Relaxed structures from a DFT study of these cases, among others:
- tricarbonyl(trimethylenemethane)ruthenium adsorbed on a full inhibitor layer of butylphosphonic acid (bound by BuPO3H2 → PC4H10O3* + H*; 2.8 per nm²) on wurtzite CoO(0001) with 5.7 bridging OH per nm² (a model of cobalt's native oxide)
- the reaction O-H* + Ru(tmm)(CO)3 → O-Ru(CO)3(tmm·H)* (Ru(tmm)(CO)3 = tricarbonyl(trimethylenemethane)ruthenium) at a full inhibitor layer of butylphosphonic acid (bound by BuPO3H2 → PC4H10O3* + H*; 2.8 per nm²) on wurtzite CoO(0001) with 5.7 bridging OH per nm² (a model of cobalt's native oxide)
- the reaction [C4H10O3P]* + Ru(tmm)(CO)3 → [C4H10O3P]Ru(tmm)(CO)2* + CO (Ru(tmm)(CO)3 = tricarbonyl(trimethylenemethane)ruthenium) at a full inhibitor layer of butylphosphonic acid (bound by BuPO3H2 → PC4H10O3* + H*; 2.8 per nm²) on wurtzite CoO(0001) with 5.7 bridging OH per nm² (a model of cobalt's native oxide)
- the reaction Ru(tmm)(CO)3 → Ru(tmm)(CO)2* + CO (Ru(tmm)(CO)3 = tricarbonyl(trimethylenemethane)ruthenium) at a full inhibitor layer of butylphosphonic acid (bound by BuPO3H2 → PC4H10O3* + H*; 2.8 per nm²) on wurtzite CoO(0001) with 5.7 bridging OH per nm² (a model of cobalt's native oxide)
- the reaction Ru(tmm)(CO)3 → C7H5O3Ru* + H* (by C-H scission, and then H2O leaves to the gas; Ru(tmm)(CO)3 = tricarbonyl(trimethylenemethane)ruthenium) at a full inhibitor layer of butylphosphonic acid (bound by BuPO3H2 → PC4H10O3* + H*; 2.8 per nm²) on wurtzite CoO(0001) with 5.7 bridging OH per nm² (a model of cobalt's native oxide)
- tricarbonyl(trimethylenemethane)ruthenium adsorbed on a full inhibitor layer of butylphosphonic acid (bound by BuPO3H2 → PC4H10O3* + H*; 2.8 per nm²), less one molecule per cell, on wurtzite CoO(0001) with 5.7 bridging OH per nm² (a model of cobalt's native oxide)
- the reaction O-H* + Ru(tmm)(CO)3 → O-Ru(CO)3(tmm·H)* (Ru(tmm)(CO)3 = tricarbonyl(trimethylenemethane)ruthenium) at a full inhibitor layer of butylphosphonic acid (bound by BuPO3H2 → PC4H10O3* + H*; 2.8 per nm²), less one molecule per cell, on wurtzite CoO(0001) with 5.7 bridging OH per nm² (a model of cobalt's native oxide)
- the reaction Ru(tmm)(CO)3 → Ru(tmm)(CO)2* + CO (Ru(tmm)(CO)3 = tricarbonyl(trimethylenemethane)ruthenium) at a full inhibitor layer of butylphosphonic acid (bound by BuPO3H2 → PC4H10O3* + H*; 2.8 per nm²), less one molecule per cell, on wurtzite CoO(0001) with 5.7 bridging OH per nm² (a model of cobalt's native oxide)

They can include metastable forms and reference structures, such as a clean host or a free molecule. Learned potentials proposed many of the starting structures, and made any amorphous part.

A slab (C23Co48H66O71P4Ru), relaxed in r2SCAN+rVV10 with the first 40 atoms held:
213
Lattice="12.7368 0 0 -6.3684 11.0304 0 0 0 30" pbc="T T F"
H 1.754 0.906 6
H 8.122 0.905 6.001
H 0.161 3.662 6
H 6.529 3.664 6.001
H -1.429 6.42 6.001
H 4.937 6.42 6
H -3.023 9.176 6.001
H 3.343 9.177 6.001
O 1.616 0.841 6.953
O 7.983 0.842 6.953
O 4.662 0.851 7.036
O 11.029 0.853 7.035
O 0.023 3.599 6.952
O 3.07 3.609 7.035
O 6.391 3.6 6.953
O 9.437 3.61 7.036
O -1.568 6.356 6.953
O 1.477 6.366 7.035
O 4.799 6.357 6.953
O 7.845 6.368 7.035
O -3.161 9.113 6.953
O -0.115 9.124 7.035
O 3.206 9.114 6.953
O 6.253 9.125 7.036
Co -0.131 1.685 7.573
Co 6.237 1.686 7.574
Co -1.722 4.443 7.574
Co 4.645 4.444 7.575
Co -3.314 7.199 7.574
Co 3.053 7.201 7.575
Co -4.906 9.958 7.574
Co 1.461 9.959 7.574
Co 3.227 1.888 7.74
Co 9.595 1.89 7.74
Co 1.635 4.645 7.739
Co 8.002 4.647 7.74
Co 0.044 7.403 7.741
Co 6.411 7.405 7.74
Co -1.549 10.16 7.74
Co 4.818 10.162 7.739
O -0.025 1.854 9.531
O 6.323 1.85 9.529
O -1.634 4.571 9.541
O -3.212 7.344 9.52
O 1.553 10.12 9.529
O -4.783 10.154 9.532
O 4.73 4.576 9.552
O 3.104 7.34 9.554
O 9.488 1.847 9.667
O 3.101 1.851 9.683
O 7.902 4.52 9.675
O 1.572 4.61 9.692
O 0.006 7.291 9.686
O 6.291 7.323 9.676
O -1.657 10.059 9.67
O 4.689 10.104 9.651
Co 4.732 0.918 10.185
Co 7.887 0.917 10.243
Co 11.114 0.945 10.242
Co -1.647 6.404 10.211
Co 4.659 6.4 10.25
Co 7.942 6.394 10.193
Co -0.014 9.165 10.227
Co 6.338 9.231 10.165
Co 1.504 0.926 10.308
Co 6.279 3.649 10.307
Co -0.039 3.673 10.253
Co 9.53 3.678 10.348
Co -3.275 9.148 10.258
Co 3.102 9.162 10.251
Co 3.155 3.696 10.355
Co 1.587 6.418 10.437
O 4.678 0.857 12.12
O 7.901 6.355 12.123
O 6.328 9.261 12.095
O 7.9 0.902 12.186
O 11.062 0.941 12.151
O 0.054 3.684 12.196
O -1.612 6.422 12.159
O 4.665 6.378 12.217
O -3.278 9.043 12.221
O -0.061 9.151 12.174
O 3.185 9.178 12.201
O 1.502 0.936 12.295
O 6.271 3.613 12.276
O 3.11 3.682 12.315
O 9.521 3.702 12.3
O 1.599 6.417 12.424
Co 6.304 7.377 12.519
Co -1.685 10.039 12.717
Co 1.564 10.083 12.713
Co 6.276 1.762 12.803
Co -1.571 4.584 12.781
Co -4.824 10.096 12.805
Co 3.147 1.826 12.859
Co -0.111 1.882 12.879
Co -3.242 7.2 12.881
Co -0.037 7.332 12.896
Co 4.748 10.13 12.881
Co 9.497 1.834 12.995
Co 4.696 4.581 12.965
Co 7.856 4.576 12.975
Co 3.194 7.392 13.047
Co 1.551 4.572 13.171
O 8.18 2.862 14.419
O 6.489 7.703 14.452
O 9.731 0.664 14.632
O -0.815 1.979 14.745
O -0.973 4.886 14.654
H 7.118 8.395 14.74
O 1.32 10.006 14.726
O -1.748 10.198 14.737
O 5.547 10.505 14.699
O 6.171 1.157 14.753
O 3.662 1.509 14.762
O 7.539 5.43 14.829
O -3.112 6.832 14.83
H 6.829 6.831 14.787
O -0.565 7.714 14.806
O 3.586 8.189 14.764
O -4.494 9.752 14.783
H 7.527 2.327 14.907
H -0.157 4.377 14.898
O 5.027 4.57 14.92
H -3.526 9.68 14.925
H 0.811 10.841 14.874
H 2.311 3.112 15.016
H -1.413 7.25 15.003
H -0.74 8.662 14.972
H 2.227 10.246 15
H 8.745 3.361 15.085
C 1.757 4.05 15.069
H 5.988 4.699 15.069
P 4.807 0.619 15.249
P 11.151 0.726 15.211
H -1.724 4.631 15.273
H -4.8 10.558 15.329
H 4.617 5.296 15.512
P 8.824 5.775 15.634
H 2.268 1.272 15.724
H 0.743 1.458 15.703
O 9.592 4.485 15.876
H 5.51 9.373 15.858
O 1.439 0.879 16.072
P 4.027 7.868 16.202
C 2.066 4.672 16.286
H 0.544 6.238 16.306
O 4.309 6.432 16.497
O 5.307 8.73 16.586
C 1.313 5.743 16.888
H 7.876 7.511 16.945
C 4.819 0.603 17.044
C 11.039 0.748 17.004
H 3.353 3.072 17.017
H 1.795 8.253 17.003
H -2.232 8.974 16.956
H 0.062 10.171 17.034
H 2.804 9.675 17.109
H 8.884 0.893 17.165
H 9.703 2.444 17.23
C 8.316 6.533 17.173
H 5.265 1.556 17.343
C 2.871 4.004 17.296
C 2.788 8.596 17.299
H 3.781 0.625 17.394
H 11.917 1.285 17.365
H 6.434 5.499 17.361
H 4.763 10.754 17.369
C 9.773 1.403 17.56
H 1.855 6.371 17.575
H -3.508 6.714 17.75
C -0.799 10.437 17.656
Ru 0.807 3.892 17.929
H 3.474 4.648 17.924
C -1.687 9.21 17.878
C 7.326 5.683 17.968
H -1.045 8.345 18.08
C -1.071 4.255 18.224
H 7.779 4.712 18.194
O -2.096 4.594 18.614
H -0.388 10.743 18.622
C 0.954 2.108 18.656
C 3.07 8.338 18.778
H 3.242 7.268 18.948
H -3.359 10.225 18.851
H 6.48 7.354 19.003
C -2.668 9.398 19.03
C 9.756 1.336 19.084
H 4.007 8.834 19.055
O 1.152 1.128 19.217
H -3.274 8.506 19.189
H 7.6 1.449 19.282
C 6.891 6.371 19.256
H 9.858 0.29 19.395
H 4.966 5.401 19.397
H 1.706 9.861 19.444
H 10.637 1.854 19.478
H 8.423 3.001 19.452
C 1.261 4.679 19.537
H 1.038 8.24 19.466
C 8.493 1.937 19.683
C 1.944 8.819 19.686
H 7.768 6.548 19.89
C 5.853 5.559 20.016
H -2.133 9.607 19.96
H 6.245 4.576 20.293
O 1.577 5.202 20.509
H 8.472 1.828 20.768
H 5.536 6.062 20.931
C 2.295 8.698 21.161
H 2.535 7.665 21.42
H 3.165 9.313 21.404
H 1.469 9.019 21.799

A slab (C23Co48H66O71P4Ru), relaxed in r2SCAN+rVV10 with the first 40 atoms held:
213
Lattice="12.7368 0 0 -6.3684 11.0304 0 0 0 30" pbc="T T F"
H 1.754 0.906 6
H 8.122 0.905 6.001
H 0.161 3.662 6
H 6.529 3.664 6.001
H -1.429 6.42 6.001
H 4.937 6.42 6
H -3.023 9.176 6.001
H 3.343 9.177 6.001
O 1.616 0.841 6.953
O 7.983 0.842 6.953
O 4.662 0.851 7.036
O 11.029 0.853 7.035
O 0.023 3.599 6.952
O 3.07 3.609 7.035
O 6.391 3.6 6.953
O 9.437 3.61 7.036
O -1.568 6.356 6.953
O 1.477 6.366 7.035
O 4.799 6.357 6.953
O 7.845 6.368 7.035
O -3.161 9.113 6.953
O -0.115 9.124 7.035
O 3.206 9.114 6.953
O 6.253 9.125 7.036
Co -0.131 1.685 7.573
Co 6.237 1.686 7.574
Co -1.722 4.443 7.574
Co 4.645 4.444 7.575
Co -3.314 7.199 7.574
Co 3.053 7.201 7.575
Co -4.906 9.958 7.574
Co 1.461 9.959 7.574
Co 3.227 1.888 7.74
Co 9.595 1.89 7.74
Co 1.635 4.645 7.739
Co 8.002 4.647 7.74
Co 0.044 7.403 7.741
Co 6.411 7.405 7.74
Co -1.549 10.16 7.74
Co 4.818 10.162 7.739
O -0.026 1.846 9.535
O 6.323 1.851 9.527
O -1.628 4.572 9.54
O -3.208 7.342 9.518
O 1.565 10.117 9.528
O -4.782 10.16 9.533
O 4.713 4.572 9.552
O 3.099 7.34 9.557
O 3.091 1.851 9.68
O 9.484 1.857 9.666
O 7.897 4.532 9.671
O 1.576 4.597 9.696
O 0.01 7.286 9.686
O 6.284 7.323 9.676
O -1.646 10.059 9.669
O 4.678 10.104 9.655
Co 6.337 9.234 10.148
Co 4.724 0.923 10.177
Co 7.888 0.913 10.235
Co 11.106 0.95 10.237
Co -1.643 6.402 10.214
Co 4.652 6.394 10.247
Co 7.941 6.404 10.194
Co -3.269 9.15 10.244
Co -0.002 9.162 10.221
Co 1.505 0.927 10.326
Co -0.039 3.668 10.255
Co 6.273 3.655 10.291
Co 9.526 3.692 10.339
Co 3.097 9.155 10.276
Co 3.152 3.682 10.381
Co 1.588 6.405 10.438
O 4.651 0.856 12.106
O 7.899 6.392 12.123
O 6.331 9.282 12.083
O 7.899 0.906 12.174
O 11.033 0.963 12.151
O 0.04 3.669 12.201
O -1.603 6.426 12.161
O 4.665 6.373 12.218
O -3.265 9.045 12.202
O -0.027 9.149 12.166
O 3.172 9.153 12.234
O 1.506 0.939 12.316
O 3.115 3.647 12.343
O 6.266 3.641 12.252
O 9.508 3.746 12.288
O 1.6 6.382 12.426
Co 6.294 7.396 12.505
Co 6.262 1.776 12.742
Co -1.664 10.033 12.69
Co -1.573 4.59 12.79
Co -4.803 10.095 12.787
Co 1.555 10.109 12.769
Co 4.741 10.147 12.821
Co 3.159 1.8 12.948
Co -0.123 1.869 12.886
Co -3.23 7.212 12.881
Co -0.021 7.33 12.883
Co 9.462 1.89 12.971
Co 4.693 4.575 12.972
Co 7.834 4.618 12.981
Co 3.195 7.356 13.054
Co 1.542 4.535 13.183
O 8.11 2.951 14.388
O 6.348 7.711 14.451
O 6.18 1.222 14.649
O 9.638 0.826 14.657
O -0.99 4.861 14.673
H 6.964 8.417 14.733
O -1.642 10.144 14.684
O 5.348 10.46 14.711
O 3.664 1.377 14.842
O -0.803 1.925 14.761
H 7.456 2.367 14.828
O 7.528 5.512 14.831
O -3.092 6.874 14.828
H 6.737 6.854 14.785
O -0.495 7.726 14.807
O -4.536 9.701 14.761
O 1.511 9.891 14.781
H -0.199 4.322 14.927
O 5.037 4.567 14.931
O 3.359 8.017 14.902
H -0.714 8.679 14.928
H 2.159 9.153 14.946
H -3.585 9.569 14.936
H 2.279 3.009 14.995
H -1.33 7.245 15.01
H 2.026 10.703 15.001
H 8.676 3.396 15.082
C 1.742 3.959 15.069
H 5.996 4.712 15.079
P 4.918 0.56 15.213
P 11.061 0.742 15.225
H -1.761 4.642 15.287
H -4.824 10.519 15.317
H 0.709 1.378 15.642
H 4.616 5.25 15.553
P 8.819 5.839 15.636
H 2.245 1.163 15.758
H 5.318 9.357 15.844
O 9.563 4.537 15.89
O 1.38 0.788 16.043
C 2.088 4.562 16.287
H 0.588 6.148 16.335
P 3.934 7.776 16.323
O 4.319 6.368 16.621
O 5.176 8.717 16.597
C 1.351 5.633 16.908
H 7.837 7.577 16.911
C 5.107 0.438 16.992
C 10.944 0.755 17.019
H 3.354 2.932 16.978
H 8.781 0.801 17.147
H 6.141 0.107 17.151
H 9.529 2.383 17.247
C 8.317 6.624 17.166
H 1.709 8.153 17.168
C 2.892 3.867 17.279
H -2.084 9.498 17.26
H 2.726 9.572 17.261
H 11.789 1.342 17.381
H 5.032 1.447 17.411
H 6.514 5.464 17.397
C 2.708 8.492 17.448
H 4.722 10.767 17.387
H -3.267 10.782 17.47
C 9.639 1.341 17.565
H 1.9 6.238 17.608
H -3.507 6.863 17.722
C -2.229 10.502 17.677
Ru 0.825 3.774 17.917
H 3.507 4.49 17.916
C 7.371 5.767 18.006
C -1.052 4.143 18.216
H 7.892 4.857 18.32
C 0.947 1.974 18.614
O -2.08 4.469 18.605
H 6.358 7.438 18.877
C 2.989 8.23 18.926
C 9.592 1.255 19.087
H 3.172 7.162 19.094
O 1.125 0.983 19.16
C 6.845 6.519 19.222
H 3.917 8.738 19.214
C -2.027 10.456 19.188
H 7.429 1.24 19.255
H 9.736 0.211 19.389
H 8.154 2.842 19.4
H 5.01 5.395 19.4
H -0.969 10.265 19.405
H 10.438 1.81 19.507
C 1.289 4.525 19.539
H -2.613 8.393 19.496
H 4.111 0.41 19.608
H 0.948 8.106 19.573
H -3.946 9.545 19.616
H 1.595 9.736 19.57
C 8.287 1.789 19.656
C 1.841 8.695 19.815
C -2.89 9.391 19.848
H 7.685 6.827 19.856
C 5.859 5.684 20.026
H 6.326 4.769 20.399
O 1.606 5.025 20.523
H 8.256 1.702 20.744
H 5.469 6.234 20.884
H -2.78 9.401 20.933
C 2.16 8.574 21.297
H 2.4 7.541 21.559
H 3.021 9.194 21.561
H 1.319 8.889 21.916

A slab (C16Co48H60O68P4), relaxed in r2SCAN+rVV10 with the first 40 atoms held:
196
Lattice="12.7368 0 0 -6.3684 11.0304 0 0 0 30" pbc="T T F"
H 1.754 0.906 6
H 8.122 0.905 6.001
H 0.161 3.662 6
H 6.529 3.664 6.001
H -1.429 6.42 6.001
H 4.937 6.42 6
H -3.023 9.176 6.001
H 3.343 9.177 6.001
O 1.616 0.841 6.953
O 7.983 0.842 6.953
O 4.662 0.851 7.036
O 11.029 0.853 7.035
O 0.023 3.599 6.952
O 3.07 3.609 7.035
O 6.391 3.6 6.953
O 9.437 3.61 7.036
O -1.568 6.356 6.953
O 1.477 6.366 7.035
O 4.799 6.357 6.953
O 7.845 6.368 7.035
O -3.161 9.113 6.953
O -0.115 9.124 7.035
O 3.206 9.114 6.953
O 6.253 9.125 7.036
Co -0.131 1.685 7.573
Co 6.237 1.686 7.574
Co -1.722 4.443 7.574
Co 4.645 4.444 7.575
Co -3.314 7.199 7.574
Co 3.053 7.201 7.575
Co -4.906 9.958 7.574
Co 1.461 9.959 7.574
Co 3.227 1.888 7.74
Co 9.595 1.89 7.74
Co 1.635 4.645 7.739
Co 8.002 4.647 7.74
Co 0.044 7.403 7.741
Co 6.411 7.405 7.74
Co -1.549 10.16 7.74
Co 4.818 10.162 7.739
O -0.039 1.816 9.533
O 6.334 1.856 9.525
O -1.651 4.587 9.535
O -3.198 7.341 9.532
O 3.157 7.362 9.527
O -4.794 10.142 9.539
O 1.548 10.11 9.537
O 4.704 4.573 9.56
O 3.096 1.862 9.684
O 9.499 1.85 9.673
O 1.53 4.565 9.684
O 7.929 4.553 9.678
O -0.056 7.316 9.666
O 6.312 7.33 9.68
O -1.627 10.078 9.674
O 4.724 10.093 9.666
Co 4.732 0.937 10.186
Co 7.898 0.912 10.233
Co -0.106 3.642 10.248
Co 4.689 6.402 10.245
Co 7.953 6.417 10.235
Co -3.253 9.161 10.226
Co 3.112 9.175 10.245
Co 6.356 9.211 10.23
Co 1.508 0.92 10.303
Co 11.104 0.931 10.271
Co 6.298 3.673 10.257
Co -1.647 6.385 10.289
Co 1.573 6.44 10.255
Co -0.011 9.162 10.289
Co 3.128 3.694 10.372
Co 9.544 3.686 10.378
O 4.653 0.908 12.117
O 7.911 0.896 12.183
O 11.019 0.887 12.197
O -0.086 3.545 12.179
O 6.337 3.656 12.215
O -1.582 6.353 12.227
O 4.727 6.38 12.218
O 7.912 6.423 12.176
O 1.612 6.461 12.181
O -3.238 9.122 12.192
O -0.047 9.104 12.232
O 3.169 9.155 12.2
O 6.348 9.236 12.183
O 1.544 0.918 12.289
O 9.548 3.704 12.311
O 3.086 3.707 12.369
Co 6.284 1.795 12.727
Co 6.317 7.375 12.706
Co -1.638 10.089 12.734
Co 1.545 10.085 12.741
Co 1.436 4.622 12.814
Co -3.17 7.276 12.781
Co -4.786 10.101 12.838
Co -0.106 1.767 12.881
Co 3.142 1.85 12.938
Co 4.761 4.565 12.908
Co 3.171 7.326 12.895
Co 4.733 10.085 12.861
Co 9.477 1.851 12.987
Co 7.901 4.626 12.986
Co -0.005 7.259 13.041
Co -1.594 4.557 13.145
O 0.124 5.353 14.086
O 8.063 2.973 14.371
O 6.136 1.38 14.672
O 6.354 7.649 14.709
O -1.695 10.338 14.709
O 9.731 1.07 14.844
O -0.528 1.603 14.817
H 7.386 2.416 14.827
O 5.212 4.489 14.842
O -3.008 7.196 14.784
O 2.86 7.712 14.785
O -4.581 9.796 14.847
O 1.624 10.049 14.765
O 5.029 10.212 14.841
O 3.618 1.6 14.85
O 7.836 5.545 14.93
O -0.48 7.945 14.927
H 6.854 8.461 14.93
H 2.152 9.223 14.919
H 8.77 3.226 14.989
O -2.533 4.687 14.986
H 0.146 5.312 15.045
H 6.927 6.882 14.987
H -1.412 7.626 15.033
H -0.575 8.918 14.977
H -3.656 9.532 15.003
H 2.206 10.818 14.982
H 6.131 4.719 15.06
P 4.853 0.755 15.226
P 11.123 0.628 15.317
P 9.286 5.84 15.383
H 4.608 5.038 15.464
H -4.734 10.615 15.45
H 0.784 1.307 15.856
H 2.324 1.301 15.91
H 4.648 8.84 16.053
P 3.223 7.224 16.201
O 1.537 0.864 16.309
O 3.691 5.811 16.316
H 0.996 6.807 16.811
O 4.275 8.279 16.769
C 5.004 0.655 17.021
C 11.135 0.646 17.119
H 1.407 8.483 17.083
H 6.077 0.588 17.233
C -3.439 6.029 17.168
C 1.77 7.459 17.229
H -1.689 9.567 17.239
H 2.996 10.439 17.273
H 4.651 1.605 17.436
H 11.466 1.638 17.438
H 8.635 6.866 17.416
H -3.156 10.523 17.385
H 9.072 1.122 17.52
H -2.426 6.331 17.457
H 5.531 10.967 17.451
H 7.875 4.466 17.583
C 9.776 0.31 17.737
H 9.553 3.946 17.654
C -2.096 10.497 17.652
C 8.875 4.767 17.915
C 1.976 7.165 18.711
H 2.402 6.165 18.833
H -0.033 6.514 19.105
H 2.707 7.867 19.127
C 9.859 0.083 19.24
C -1.975 10.469 19.171
H 0.201 8.239 19.279
C 8.866 4.961 19.427
H -2.282 8.333 19.395
H 1.637 10.011 19.405
H 4.139 10.252 19.43
C 0.666 7.268 19.487
H -3.757 9.289 19.535
H -0.916 10.454 19.452
H 3.98 0.366 19.583
H 7.834 0.711 19.694
H 10.345 0.943 19.715
H 8.202 5.795 19.675
H -2.87 5.26 19.756
C -2.692 9.27 19.779
H 9.094 2.873 19.946
H 7.419 3.412 19.87
C 2.12 10.881 19.857
C 8.427 3.708 20.167
H -2.598 9.253 20.866
H 2.18 10.708 20.933
C 0.847 7.098 20.987
H 8.426 3.856 21.248
H 1.282 6.124 21.222
H 1.517 7.863 21.386
H -0.104 7.177 21.518

A slab (C16Co48H60O68P4), relaxed in r2SCAN+rVV10 with the first 40 atoms held:
196
Lattice="12.7368 0 0 -6.3684 11.0304 0 0 0 30" pbc="T T F"
H 1.754 0.906 6
H 8.122 0.905 6.001
H 0.161 3.662 6
H 6.529 3.664 6.001
H -1.429 6.42 6.001
H 4.937 6.42 6
H -3.023 9.176 6.001
H 3.343 9.177 6.001
O 1.616 0.841 6.953
O 7.983 0.842 6.953
O 4.662 0.851 7.036
O 11.029 0.853 7.035
O 0.023 3.599 6.952
O 3.07 3.609 7.035
O 6.391 3.6 6.953
O 9.437 3.61 7.036
O -1.568 6.356 6.953
O 1.477 6.366 7.035
O 4.799 6.357 6.953
O 7.845 6.368 7.035
O -3.161 9.113 6.953
O -0.115 9.124 7.035
O 3.206 9.114 6.953
O 6.253 9.125 7.036
Co -0.131 1.685 7.573
Co 6.237 1.686 7.574
Co -1.722 4.443 7.574
Co 4.645 4.444 7.575
Co -3.314 7.199 7.574
Co 3.053 7.201 7.575
Co -4.906 9.958 7.574
Co 1.461 9.959 7.574
Co 3.227 1.888 7.74
Co 9.595 1.89 7.74
Co 1.635 4.645 7.739
Co 8.002 4.647 7.74
Co 0.044 7.403 7.741
Co 6.411 7.405 7.74
Co -1.549 10.16 7.74
Co 4.818 10.162 7.739
O -0.023 1.858 9.528
O 6.356 1.851 9.526
O -1.649 4.608 9.536
O -3.217 7.347 9.527
O 3.12 7.335 9.542
O -4.794 10.12 9.531
O 4.705 4.59 9.554
O 1.536 10.11 9.55
O 3.127 1.841 9.681
O 9.482 1.851 9.667
O 1.509 4.554 9.67
O 7.906 4.56 9.68
O -0.051 7.336 9.677
O 6.271 7.322 9.664
O -1.589 10.054 9.684
O 4.726 10.086 9.671
Co 4.766 0.914 10.177
Co 11.114 0.948 10.202
Co 7.919 6.437 10.216
Co -3.238 9.165 10.218
Co 3.098 9.159 10.22
Co 6.361 9.183 10.234
Co 1.513 0.908 10.25
Co 7.901 0.903 10.27
Co -0.113 3.673 10.306
Co 3.116 3.7 10.325
Co 6.279 3.666 10.251
Co 9.542 3.697 10.338
Co -1.653 6.414 10.289
Co 1.538 6.404 10.304
Co 4.67 6.405 10.278
Co 0.009 9.151 10.374
O 4.746 0.895 12.118
O 11.074 0.944 12.131
O 7.849 6.457 12.147
O 1.563 0.861 12.224
O 7.974 0.903 12.228
O -0.146 3.637 12.23
O 6.248 3.625 12.219
O 1.511 6.356 12.218
O -1.654 6.453 12.22
O 3.194 9.145 12.188
O -3.186 9.169 12.184
O 6.381 9.171 12.178
O 3.053 3.698 12.287
O 9.504 3.72 12.273
O 4.716 6.405 12.258
O 0.048 9.131 12.344
Co 4.77 10.124 12.699
Co -0.034 1.827 12.776
Co 3.157 1.825 12.765
Co 6.342 1.793 12.796
Co 7.832 4.613 12.845
Co -3.252 7.322 12.768
Co 3.084 7.292 12.805
Co -1.577 10.095 12.751
Co 4.674 4.57 12.879
Co 6.31 7.356 12.902
Co -4.777 10.061 12.85
Co 1.653 10.104 12.858
Co 9.575 1.874 12.982
Co -1.713 4.646 13.127
Co 1.44 4.563 13.097
Co -0.026 7.268 13.153
O -0.126 5.449 14.11
O 8.146 2.885 14.338
O 2.284 7.544 14.577
O 5.291 10.352 14.598
O 3.586 1.746 14.729
O 7.532 5.459 14.69
O 6.117 1.369 14.795
O -0.136 1.682 14.769
H 8.823 3.395 14.843
O -3.398 7.236 14.802
O 6.097 7.907 14.833
O -4.425 9.789 14.846
O -1.822 10.446 14.765
H 8.933 0.235 14.949
O 10.107 1.261 14.896
H 7.481 2.511 14.943
O 5.029 4.622 14.874
H 5.848 8.866 14.897
H -3.476 10.049 14.944
O 1.779 10.623 14.876
H 7.358 0.172 15.007
O 1.728 3.624 14.967
O 9.938 4.775 14.985
H 5.984 4.862 14.972
O -0.823 7.968 14.988
H -4.401 8.825 15.017
H -0.976 8.932 15.046
H 0.979 3 15.096
H 2.524 3.057 15.053
H -0.15 5.454 15.07
H -1.737 7.599 15.057
P 11.51 0.712 15.239
P 4.726 0.878 15.248
P 8.885 5.842 15.307
H 4.559 5.343 15.379
H 5.412 7.428 15.375
P 2.789 7.398 16.007
H 2.374 9.495 16.069
O 4.132 6.726 16.159
H 1.453 5.531 16.541
O 2.867 8.86 16.638
H 0.608 7.063 16.804
C 11.629 0.49 17.012
C 4.702 0.855 17.041
C 1.552 6.532 16.973
H 7.251 4.287 17.126
C 8.646 5.929 17.087
H -0.372 10.152 17.128
H 6.199 10.99 17.204
H 3.751 0.4 17.339
H 7.91 6.717 17.279
H 4.452 10.834 17.287
H 6.81 0.642 17.449
H 4.686 1.892 17.39
H 8.917 3.821 17.438
H 10.722 2.399 17.454
C 5.884 0.086 17.637
C 8.165 4.591 17.65
H -3.147 6.231 17.551
H -0.276 2.371 17.662
C 11.551 1.782 17.821
C 1.876 6.446 18.463
H 2.714 5.758 18.613
H 2.212 7.421 18.83
H 0.301 5.041 18.864
C 7.886 4.624 19.146
H -0.141 6.711 19.144
C -0.626 10.864 19.133
H 6.537 2.934 19.151
H 0.729 9.175 19.188
C 11.358 1.508 19.309
C 0.672 5.987 19.275
H -1.536 10.281 19.311
H 10.411 0.973 19.446
H 7.112 5.372 19.352
H 8.215 2.508 19.488
H 1.494 10.713 19.565
H 5.604 0.787 19.654
H 12.141 0.825 19.656
C 7.444 3.263 19.665
H 8.784 4.956 19.679
C 0.58 10.129 19.7
H 10.638 3.498 19.78
H -0.388 3.254 20.12
C -1.368 2.774 20.151
H 7.234 3.281 20.736
C 0.983 5.83 20.756
H 0.465 9.926 20.766
H 1.761 5.079 20.916
H 11.133 2.567 21.197
H 1.343 6.771 21.179
H 0.103 5.523 21.325
